First-principles data

DFT (PBE) gives ordered Mg0.25Zn0.75F2 [Immm, orthorhombic] a volume of 12.0 Å³ per atom. DFT (PBE) gives ZrSi4C5 [R3m, rhombohedral] an energy of formation of -0.12 eV per atom. MACE-MPA-0 (machine-learned potential) gives Ru3PtNi3Ge4 [P3m1, trigonal] (-2.25% (0001) biaxial strain, out-of-plane dimension fixed) an energy relative to the unstrained cell of 23.65 meV/atom and a mean in-plane stress, positive in tension of -12.60 GPa. PET-MAD-S 1.6 (machine-learned potential) predicts that Ta5NbV2C8 [P2/m, monoclinic] (under uniaxial strain of +0.5% in the [100] direction) has a volume of 10.7 Å³ per atom. CHGNet 0.3.0 (machine-learned potential) gives hexagonal FeGe [P6/mmm] (+3.6% shear strain between [0001] and [1-100]) an energy relative to the unstrained cell of 0.136 meV/atom and a shear stress of 0.125 GPa. PET-OMat-S+D3(BJ) (machine-learned potential) gives Ba3SrNb2O9 [P63/mmc, hexagonal] (-2.25% (0001) biaxial strain, out-of-plane dimension fixed) an energy relative to the unstrained cell of 12.01 meV/atom and a mean in-plane stress, positive in tension of -5.303 GPa. DFT (PBEsol) gives YScInN3 [P3m1, trigonal] (-0.8% (10-10) biaxial strain) a static permittivity of 43.2. HSE06 hybrid DFT gives a sheet of WSSe (+2% biaxial strain in its plane) (remark: doubtful) an electron affinity of 4.35 eV. PET-OMat-S (machine-learned potential) predicts that Y6NiI10 [P-1, triclinic] (under uniaxial strain of +0.75% in the [001] direction) has an energy relative to the unstrained cell of 0.215 meV/atom and a uniaxial stress, positive in tension of 0.222 GPa. PBE+U predicts that Mn5Ni4Zn3O16 [P-4m2, tetragonal] has a largest spin moment on one atom of 4.470 μB. PW91 predicts that BaPbTi2O6 [P4/mmm, tetragonal] has a volume of 12.8 Å³ per atom. r2SCAN meta-GGA gives Cu5NiSn2 [Amm2, orthorhombic] a volume of 13.8 Å³ per atom.